Computed values

Calculations on a Zn atom (bonded to 3 O and 1 H; to 4 O without the defect; 1.88 Å from the defect) at an O vacancy holding one H (charge -1; as H on metal; the missing O was bonded to 1 Ga and 2 Zn; nearest metals Ga at 1.8 Å, Zn at 2.0 Å, Zn at 2.7 Å, Ga at 3.0 Å and Ga at 3.3 Å) in amorphous InGaZnO4 generated with a cooling rate of 3 K/ps with HSE06 on r2SCAN geometries (remark: such values missed their lab check; a learned potential made the glass; metals trap two of the electrons, and in HSE06 such forms are almost never as stable as charge +1; includes a lasting rearrangement of the glass) yield a ⁶⁷Zn quadrupole coupling constant (C_Q) of 38.3 MHz.

Calculations on the reaction C2H2* → 2 CH* on Si-terminated C49-TiSi2(021) (axes a < c < b) with r2SCAN+rVV10//rev-vdW-DF2 (remark: not checked against measurements) yield an energy change of the surface reaction, each species adsorbed on its own of -0.95 eV.

With detailed balance with unit sticking on r2SCAN+rVV10//rev-vdW-DF2, we obtain for Hhfac adsorbed on Rh(111) (Hhfac: hexafluoroacetylacetone (enol)) (remark: the same calculation in rev-vdW-DF2 missed its lab check on binding energies; the slab's lower magnetic state isn't used) a log10 of the thermal desorption rate constant k_des in s⁻¹ at 200 °C of -7.6, a log10 of the thermal desorption rate constant k_des in s⁻¹ at 300 °C of -2.9 and a log10 of the thermal desorption rate constant k_des in s⁻¹ at 400 °C of 0.3.

With B2GP-PLYP-D3(BJ)//ωB97X-D3(BJ), we obtain for gaseous Te(NCO)2 (name: bis(isocyanato)tellurium) (remark: not checked against measurements) a vertical ionization energy of 8.77 eV, an adiabatic ionisation energy of 8.50 eV, a vertical electron affinity EA_v of 0.68 eV, an adiabatic electron affinity (AEA) of 2.66 eV and a vertical detachment energy (VDE) of the anion of 3.98 eV.

With harmonic transition-state theory on RPBE//rev-vdW-DF2, we obtain for the conversion of adsorbed Mo(NH)Cl to adsorbed Mo(HCl)N on Mo/N-terminated β-Mo2N(001) (remark: a lower path, on which other bonds change too, may exist; a much lower path may exist) a decadic logarithm of the forward rate coefficient in s⁻¹ at 200 °C of -17.3, a decadic logarithm of the forward rate coefficient in s⁻¹ at 300 °C of -11.8, a decadic logarithm of the forward rate coefficient in s⁻¹ at 400 °C of -7.9 and a log₁₀ of the backward rate constant k_b (s⁻¹) at 300 °C of 6.8.

With r2SCAN+rVV10, we obtain for the reaction H* + H* → H2(g) (recombinative desorption) at the two atoms of one dimer (Si-H and Si-H) on Si(001)-(2×1):H (2.36 nm² cell) a R(H-H) in the transition-state geometry, new bond of 0.96 Å, a TS bond length of the shorter of the two Si–H bonds that are cleaved of 1.69 Å, a TS bond length of the longer of the two Si–H bonds that are cleaved of 2.12 Å and a lower bound on the imaginary frequency of the transition state of 834 1/cm.

Calculations on CH3CH(CH3)O adsorbed on Cu(111) with rev-vdW-DF2 yield a d_min(O–Cu), adsorbate O to surface Cu of 2.02 Å, an intra-adsorbate C–C bond length of 1.52 Å and a C–O bond distance in the adsorbate of 1.45 Å.

Calculations on wurtzite Al0.67Sc0.33N with La on 16.7% of the cation sites ((0001) film at 0% biaxial strain, one quasi-random Al24Sc16La8N48 cell, single domain) with r2SCAN+rVV10 (remark: not checked against measurements) yield an elastic constant C11 of 207 GPa, an elastic constant C12 of 125 GPa, an elastic constant C13 of 115 GPa, an elastic constant C33 of 198 GPa and an elastic constant C44 of 71 GPa.

Calculations on the reaction Hf(NMe2)4 → Hf(NMe2)3* + NMe2* (Hf(NMe2)4 = tetrakis(dimethylamido)hafnium) on amorphous TiO2 with 4.1 OH/nm² (1.46 nm² cell, gas at 10 Pa) with transition-state theory on HSE06-D3(BJ)//r2SCAN+rVV10 (remark: r2SCAN+rVV10 missed its lab check on sticking probabilities; one patch of a glass that a learned potential made; with estimated vibrations) yield a log10 of the forward rate constant from the adsorbed state (s⁻¹) at 250 °C of 5.6.

Calculations on an O atom (bonded to 2 In, 1 Ga and 1 Zn; 3.29 Å from the defect) at an O vacancy (charge 0; the missing O was bonded to 2 In and 1 Ga; nearest metals In at 1.7 Å, In at 2.3 Å, Ga at 2.4 Å, Ga at 3.1 Å and Zn at 3.5 Å) in amorphous In-Ga-Zn oxide (In:Ga:Zn = 3:1:2) with HSE06 on r2SCAN geometries (remark: such values missed their lab check; a learned potential made the glass; it may ionize in a larger cell; the sign means little, as η is near 1) yield an electric quadrupole coupling constant C_Q of the O-17 nucleus of 1.91 MHz.

Calculations on the gas-phase ligand exchange TiCpCl3 + BH3 → TiHCpCl2 + BH2Cl with r2SCAN-D4//ωB97X-D3(BJ) (remark: not checked against measurements) yield a ΔH_rxn at 298 K of 60.6 kJ/mol.

With optB88-vdW//rev-vdW-DF2, we obtain for the dissociation of adsorbed Hf(NH2)Cl4 into adsorbed Hf(NH2)Cl3 and Cl on the Hf/N-terminated HfN(100) surface (remark: the same calculation in rev-vdW-DF2 missed its lab check; the program warned about an electronic state) an intrinsic activation energy of the surface step, from the adsorbed reactant of 0.67 eV.

Calculations on cobalt disilicide (Fm-3m) (fluorite-type structure, under a constant hydrostatic tension of 2 GPa, in tension along [100], other stresses relaxed, stress and strain counted from the hydrostatic state) with r2SCAN (remark: run without spin, though a magnetic state lies lower at the highest stress; past the first instability in r2SCAN) yield a length of the most stretched Si–Si bond at 30% tensile strain of 3.465 Å, a length of the most stretched Si–Si bond at 32.5% tensile strain of 3.532 Å, a length of the most stretched Si–Si bond at 35% tensile strain of 3.599 Å, a length of the most stretched Si–Si bond at 37.5% tensile strain of 3.665 Å, a length of the most stretched Si–Si bond at 40% tensile strain of 3.732 Å and a length of the most stretched Si–Si bond at 42.5% tensile strain of 3.798 Å.

Calculations on the reactant complex (RC) for the ligand-exchange reaction TaF5 + SiH2Cl2 → TaClF4 + SiH2ClF in the gas phase (singlet) with ωB97X-D3(BJ) yield a S − S(separated reactants) at 298 K and 1 bar of -145.3 J/(mol K) and a total Hirshfeld charge of the reactant 1 fragment of -0.19 e.

With r2SCAN+rVV10, we obtain for a short-circuited CoAl(110)/HfO2(001)/CoAl(110) capacitor with a ferroelectric Pca2_1 film (8 cation planes thick, CsCl-type CoAl strained to fit the film, abrupt single-domain model, polarization counted from cubic fluorite, planes counted from the interface that the polarization points away from) (remark: not checked against measurements; the electrode is strained by up to 7.3%) a g(E_F) for cation layer 1 of 0.029 per eV per cation, a g(E_F) for cation layer 2 of 0.0018 per eV per cation, a g(E_F) for cation layer 3 of 8.5e-05 per eV per cation, a g(E_F) for cation layer 4 of 7.7e-06 per eV per cation, a g(E_F) for cation layer 5 of 3.1e-05 per eV per cation and a g(E_F) for cation layer 6 of 0.00043 per eV per cation.

With PBEsol, we obtain for wurtzite Al0.75Sc0.25N containing 16.7 at.% indium relative to total cations (stress-free, one quasi-random Al28Sc12In8N48 cell) (remark: the same calculation in r2SCAN+rVV10 missed its lab check) an optical dielectric constant normal to the c-axis of 5.59 and an ion-clamped dielectric constant parallel to c of 5.89.

With r2SCAN on HSE06 geometries, we obtain for a Mg-site vacancy in magnesium monoxide (Fm-3m) (charge 0, spin 1, about D4h symmetry, nucleus: Mg with 6 O at 2.04 to 2.14 Å, 2.14 Å from the atom with the most spin, mean of 8 alike) (remark: HSE06, which gave the structure, may spread the hole too far; the isotropic part lacks core polarization) a ²⁵Mg isotropic hyperfine coupling constant of 1.15 MHz and an anisotropic ²⁵Mg hyperfine coupling constant b (A∥ = a + 2b) of -0.05 MHz.

With rev-vdW-DF2, we obtain for MoO2Cl2(ads) → MoO2Cl(ads) + Cl(ads) on Mo(110) at a NH precoverage of 7.1 nm⁻² (1.12 nm² cell) (remark: this method missed its lab check on clean surfaces' barriers; the layer rearranges into a higher form than its reference, and a lower one may exist; an adsorbed state may be short-lived; it may split as it lands; the layer has a lower arrangement that the search missed; the search may have missed a lower arrangement of the layer) an intrinsic activation energy of the surface step, from the adsorbed reactant of 0.28 eV.

With a collision-limit estimate on ωB97M-V//PBE0-D3(BJ) with Lindemann falloff, we obtain for the gas-phase reaction CH3NHCHCH2 → CH2CHNH + CH3 (remark: not checked against measurements) a log10 of the upper limit to the rate constant in s⁻¹ at 300 °C in 100 Pa of N2 of -9.2.

With PBEsol on r2SCAN geometries, we obtain for Ag on Sc's site in Al3Sc (Pm-3m) (rich limits set by the pure elements or spontaneous vacancies, ignoring other compounds) (remark: not checked against measurements) an Ag impurity formation energy in the Al-rich limit, referenced to bulk Ag of 0.88 eV and an Ag impurity formation energy in the Sc-rich limit, referenced to bulk Ag of 2.77 eV.

Calculations on a Ga atom (bonded to 5 O at 1.84 to 2.22 Å) in a-Ga-Zn-O (cation ratio Ga:Zn = 5:1) (defect-free, quenched sample 1) with r2SCAN with semicore states (remark: such values missed their lab check; a learned potential made the glass) yield a NQCC C_Q for Ga-71 of 27.6 MHz.

Calculations on 3L MoS2 (AbA BaB AbA) (sites lettered from the bottom, anions in capitals) with optB86b-vdW (remark: not checked against measurements) yield an interlayer spacing between layers 1 and 2 from the bottom (nearest atomic planes) of 3.058 Å and an interlayer spacing between layers 2 and 3 from the bottom (nearest atomic planes) of 3.058 Å.

With r2SCAN+rVV10//rev-vdW-DF2, we obtain for PH3 adsorbed on Co(0001) (remark: the same calculation in rev-vdW-DF2 missed its lab check on binding energies; some starts fell apart, so it may be short-lived) a Gibbs free energy change on adsorption (harmonic) at 200 °C and 10 Pa of -0.29 eV, a Gibbs free energy change on adsorption (harmonic) at 300 °C and 10 Pa of -0.07 eV and a Gibbs free energy change on adsorption (harmonic) at 400 °C and 10 Pa of 0.15 eV.

Calculations on O-covered Ru(10-10) at a coverage of 1.1 O atoms/nm², starting from the clean surface (0.92 nm² cell) with r2SCAN+rVV10 (remark: its electronic state is in doubt; r2SCAN+rVV10's magnetism here may be an artefact) yield a broken backbonds per supercell of 0.0.

With LAK ΔSCF on r2SCAN geometries, we obtain for the nearest metal to an H on metal at interstitial H (charge -1) in amorphous indium gallium zinc oxide with an atomic ratio of In:Ga:Zn = 1:4:1 (remark: not checked against measurements; a learned potential made the glass; without the cell's charged background, about 0.2 eV higher per unit of positive charge; some sites include a lasting rearrangement of the glass; most sites probably have a lower form) a Ga 2p BE shift vs. the defect-free film's Ga mean (average of 6 Ga sites) of -0.37 eV, a min. ΔBE(Ga 2p) (6 Ga sites, vs. mean Ga BE of the defect-free film) of -0.67 eV and a XPS binding-energy shift of Ga 2p from the gallium average in the defect-free film (highest value among 6 sites where the probed atom is Ga) of -0.17 eV.

Calculations on 4H-SiC (P63mc) with B on 2.78% of the Si sites (1.3×10²¹ cm⁻³) (periodic array of neutral dopants, site beside 4 C (hexagonal), at the undoped r2SCAN lattice, site symmetry 3m, no spin-orbit coupling) with LAK on r2SCAN geometries (remark: not checked against measurements; another form is close in energy, and other methods may prefer it) yield a penetration of the Fermi level into the valence band of 0.192 eV and an energy difference between the conduction band edge and the Fermi level (E_c − E_F) of 3.148 eV.

With r2SCAN+rVV10, we obtain for Mg/Ta co-substituted wurtzite GaN with cation-site fractions of 16.7% Mg and 8.33% Ta (stress-free, one quasi-random Ga36Mg8Ta4N48 cell, single domain) (remark: not checked against measurements) an e33 of 1.06 C/m², an e31 of -0.41 C/m², an e15 of -0.27 C/m² and an effective e31 of a clamped film of -0.76 C/m².

With LAK ΔSCF on r2SCAN geometries, we obtain for a Ga atom (neighbours O at 1.86, 1.87, 1.94 and 1.96 Å; H at 1.67 Å; nearest metal Ga at 3.07 Å; 1.67 Å from the defect) at interstitial H (charge -1; as H on metal; nearest metals Ga at 1.7 Å, In at 1.8 Å, Zn at 2.7 Å, In at 3.2 Å and In at 3.3 Å) in amorphous indium gallium zinc oxide with an atomic ratio of In:Ga:Zn = 3:1:1 (remark: not checked against measurements; a learned potential made the glass; usually not the lowest form at this charge; without the cell's charged background, about 0.2 eV higher per unit of positive charge) a Ga 2p core-level binding energy shift relative to the Ga average in the defect-free film of -0.36 eV.

With ωB97X-D3(BJ), we obtain for the transition state of the gas-phase abstraction IrH(CO)4 + CH3 → Ir(CO)4 + CH4 (doublet path) an imaginary-mode wavenumber (magnitude) of 219 1/cm, a total Hirshfeld charge of the reactant 1 fragment of -0.02 e and a net spin population on the first reactant fragment of 0.19.

Calculations on gaseous AlH(SiMe3) (name: hydrido(trimethylsilyl)aluminium) with binary-encounter-Bethe (BEB) theory on Hartree-Fock orbitals with an ωB97M-V threshold (remark: not checked against measurements) yield a σ_ion (total, electron impact, 50 eV) of 16.2 Å², a σ_ion (total, electron impact, 70 eV) of 16.4 Å², a σ_ion (total, electron impact, 100 eV) of 15.4 Å², a σ_ion (total, electron impact, 200 eV) of 11.6 Å², a σ_ion (total, electron impact, 500 eV) of 6.50 Å² and a σ_ion (total, electron impact, 1000 eV) of 3.87 Å².

Calculations on an isolated system of one neutral tin atom and one neutral cesium atom (lowest electronic state found, relative to the separate atoms) with scalar-relativistic Hartree-Fock (remark: not checked against measurements) yield an interaction energy at a separation of 1.4 Å of 72.60 eV, an interaction energy at a separation of 1.5 Å of 52.15 eV, an interaction energy at a separation of 1.6 Å of 37.69 eV, an interaction energy at a separation of 1.8 Å of 19.91 eV, an interaction energy at a separation of 2 Å of 10.70 eV and an interaction energy at a separation of 2.2 Å of 5.877 eV.

Calculations on the reaction butanal → C4H7O* + H* (as an enolate) on OH-terminated a-WO3 (4.1 OH/nm²) as a model for tungsten native oxide (1.46 nm² cell) with optB88-vdW//r2SCAN+rVV10 (remark: not checked against measurements; one patch of a glass that a learned potential made) yield a ΔE_rxn (separated reactants → adsorbed products) of -0.36 eV.